{"formula": "hexagonal Ho(10-10) on top of SiO2(101) (P43212)", "xc": "r2SCAN+rVV10 with HSE06 band edges", "remark": "this method failed a lab check: a barrier's change between two metals on one substrate; 4f levels left out", "Schottky barrier height for electrons [eV]": 2.14, "Schottky barrier height for holes [eV]": 5.45}
{"formula": "Ge_Si substitutional impurity at the TiSi(010)∥Si(110) interface", "case": "1.59×10¹⁴ cm⁻²", "xc": "hybrid DFT (HSE06)", "remark": "an idealized interface; the same calculation in r2SCAN failed its lab check", "n-type Schottky barrier height [eV]": 0.42, "Schottky barrier height to p-type material, φ_Bp [eV]": 0.73}
{"formula": "B in place of Si at the interface of NiSi(001) on Si(001)", "case": "1.12×10¹⁴ per cm²", "xc": "hybrid DFT (HSE06)", "remark": "another sort of site lies lower; an idealized interface; the same calculation in r2SCAN failed its lab check", "n-type Schottky barrier height [eV]": 0.91, "Schottky barrier height to p-type material, φ_Bp [eV]": 0.24}
{"formula": "film of Sn(100) on B-type pentoxide-structured Nb2O5(100)", "xc": "r2SCAN+rVV10 with HSE06 band edges", "Schottky barrier height for electrons [eV]": 0.35}
{"formula": "InSb/Al2Mg2O5 interface", "xc": "r2SCAN with hybrid band edges", "remark": "a learned potential made the glass; this method failed its lab check", "electron tunneling barrier [eV]": 3.139, "hole tunneling barrier [eV]": 3.437}
{"formula": "TaB2/diamond(110) Schottky contact", "xc": "r2SCAN with HSE06 band edges", "remark": "this method failed its lab check", "Schottky barrier height for electrons [eV]": 4.40, "Schottky barrier height for holes [eV]": 0.90}
{"formula": "VPt3/GaN(10-10) Schottky contact", "xc": "r2SCAN with HSE06 band edges", "remark": "this method failed its lab check", "Schottky barrier height for electrons [eV]": 0.72, "Schottky barrier height for holes [eV]": 2.43}
{"formula": "Sb(0001) on NaF(110) (rock salt structure)", "xc": "r2SCAN+rVV10 with HSE06 band edges", "Schottky barrier height for electrons [eV]": 4.54}
{"formula": "ScZn12/6H-SiC(000-1) Schottky contact", "xc": "r2SCAN with HSE06 band edges", "remark": "this method failed its lab check", "Schottky barrier height for electrons [eV]": 2.37, "Schottky barrier height for holes [eV]": 0.54}
{"formula": "TaPd3/4H-SiC(0001) Schottky contact", "xc": "r2SCAN with HSE06 band edges", "remark": "this method failed its lab check", "Schottky barrier height for electrons [eV]": 1.67, "Schottky barrier height for holes [eV]": 1.47}
{"formula": "NbSi2/GaAs(110) Schottky contact", "xc": "r2SCAN with HSE06 band edges", "remark": "this method failed a lab check: a barrier's change between two contacts on one III–V crystal; this method failed a lab check: a barrier's change between two nitrides or other such compounds on Si or Ge", "Schottky barrier height for electrons [eV]": 0.67, "Schottky barrier height for holes [eV]": 0.56}
{"formula": "NiSi2 on ZnTe(001)", "xc": "r2SCAN with HSE06 band edges", "remark": "this method failed a lab check: a barrier's change between two contacts on one III–V crystal; this method failed a lab check: a barrier's change between two nitrides or other such compounds on Si or Ge", "Schottky barrier height for electrons [eV]": 1.73, "Schottky barrier height for holes [eV]": 0.23}
{"formula": "tetragonal MoO2(100) on top of tetragonal FeF2(101)", "xc": "r2SCAN+rVV10 with HSE06 band edges", "remark": "this method failed a lab check: a barrier's change between two metals on one substrate", "Schottky barrier height for electrons [eV]": 2.05, "Schottky barrier height for holes [eV]": 1.66}
{"formula": "tetragonal Ni3P(110) on top of cubic BaZrO3(100)", "xc": "r2SCAN+rVV10 with HSE06 band edges", "remark": "this method failed a lab check: a barrier's change between two metals on one substrate", "Schottky barrier height for electrons [eV]": 1.46, "Schottky barrier height for holes [eV]": 3.22}
{"formula": "Nb3Se4 on SiGe(110)", "xc": "r2SCAN with HSE06 band edges", "remark": "this method failed its lab check", "Schottky barrier height for electrons [eV]": 0.45, "Schottky barrier height for holes [eV]": 0.58}
{"formula": "Ag on AlGaSb2(001)", "xc": "r2SCAN with HSE06 band edges", "remark": "this method failed a lab check: a barrier's change between two contacts on one III–V crystal; this method failed a lab check: a barrier's change between two nitrides or other such compounds on Si or Ge", "Schottky barrier height for electrons [eV]": 0.54, "Schottky barrier height for holes [eV]": 0.30}
{"formula": "TiSb2/c-BN(001) Schottky contact", "xc": "r2SCAN with HSE06 band edges", "remark": "this method failed its lab check", "Schottky barrier height for electrons [eV]": 2.83, "Schottky barrier height for holes [eV]": 2.96}
{"formula": "VPd3/4H-SiC(0001) Schottky contact", "xc": "r2SCAN with HSE06 band edges", "remark": "this method failed its lab check", "Schottky barrier height for electrons [eV]": 1.63, "Schottky barrier height for holes [eV]": 1.51}
{"formula": "LaZn on diamond(001)", "xc": "r2SCAN with HSE06 band edges", "remark": "this method failed its lab check", "Schottky barrier height for electrons [eV]": 4.55, "Schottky barrier height for holes [eV]": 0.74}
{"formula": "ZrRu on Cd2SeTe(110)", "xc": "r2SCAN with HSE06 band edges", "remark": "this method failed its lab check", "Schottky barrier height for electrons [eV]": -0.42, "Schottky barrier height for holes [eV]": 1.52}
{"formula": "Sc3RuC4/ZnO(000-1) Schottky contact", "xc": "r2SCAN with HSE06 band edges", "remark": "this method failed its lab check", "Schottky barrier height for electrons [eV]": -0.37, "Schottky barrier height for holes [eV]": 2.87}
{"formula": "PtIn2/Ge(110) Schottky contact", "xc": "r2SCAN with HSE06 band edges", "remark": "this method failed its lab check", "Schottky barrier height for electrons [eV]": 0.65, "Schottky barrier height for holes [eV]": 0.00}
{"formula": "Pmmn Cu3Ge(001) on I4/m Ga2Te5(101)", "xc": "r2SCAN+rVV10 with HSE06 band edges", "remark": "this method failed a lab check: a barrier's change between two metals on one substrate", "Schottky barrier height for electrons [eV]": 0.64, "Schottky barrier height for holes [eV]": 0.85}
{"formula": "film of RuAl(110) on wurtzite-structured ZnO(10−10)", "xc": "r2SCAN+rVV10 with HSE06 band edges", "Schottky barrier height for electrons [eV]": 0.08}